Simulation summary

PBE0 predicts that YScSe2O6F2 (Pm) (remark: doubtful: it includes the strain energy of another functional's geometry) has a mixing energy relative to YSeO3F and ScSeO3F in the P21/m structure of 21.42 meV atom⁻¹.